We ran DFT (r2SCAN) on V_Si near the SiO2/Si0.75Ge0.25(110) interface (Si0.75Ge0.25 pseudomorphic to Si) (distance from interface 1 into Si0.75Ge0.25 = 8.7 Å, 4 bonds to Si) (remark: one site in one model; one charge is only metastable; the defect moves or rebonds away from this site; a nearby site is lower; a lower state of another sort isn't counted; its rebonding leaves an atom further out short of a bond; not converged with the cell's size; the same calculation in HSE06 missed its lab check) and found that its Et − Ev (-2/-3), Si0.75Ge0.25 is 1.21 eV.
When Se on Si's site near the interface of pseudomorphic Si0.75Ge0.25 on Si(001) (Δz = 2.0 Å into Si from interface 1, site with coordination 4 (all Si)) is calculated with HISS (remark: one site in one model; the same calculation in HSE06 missed its lab check), the Et − Ev (+2/+1), Si0.75Ge0.25 is 0.50 eV and the Et − Ev (+1/0), Si0.75Ge0.25 is 0.91 eV.
When S substituting for Si, plus added H, near the interface of the HfO2/SiO2 stack on Si0.75Ge0.25(001) strained to Si (2.5 Å below interface 1 on the Si0.75Ge0.25 side, top SiO2/Si0.75Ge0.25(001) interface) is calculated with HISS (remark: one site in one model; the same calculation in HSE06 missed its lab check), the Et − Ev (+1/0), Si0.75Ge0.25 is 0.91 eV.